Calculations on the reaction Ru(EtCp)(dmpd)* → Ru(cyclo[C(CHCH3)CHCHCHCH])(dmpd)* + H* on Ru(0001) precovered with 0.6 (EtCp) per nm² (1.59 nm² cell, dmpd: 2,4-dimethylpentadienyl) with harmonic transition-state theory on rev-vdW-DF2 (remark: this method missed its lab check on clean surfaces' barriers; may be too fast, as any rise to the separated fragments isn't counted) yield a log10 of the forward rate constant in s⁻¹ at 200 °C of 10.2, a log10 of the forward rate constant in s⁻¹ at 300 °C of 10.7 and a log10 of the forward rate constant in s⁻¹ at 400 °C of 11.1.
Calculations on the elementary step *BN → *B + *N on Mo(110) with harmonic transition-state theory on optB88-vdW//rev-vdW-DF2 (remark: the same calculation in rev-vdW-DF2 missed its lab check on barriers) yield a log10 of the forward rate constant in s⁻¹ at 200 °C of -1.2, a log10 of the forward rate constant in s⁻¹ at 300 °C of 1.3, a log10 of the forward rate constant in s⁻¹ at 400 °C of 3.1 and a log10(k_rev/s⁻¹) at 300 °C, per site at unit coverages of 5.0.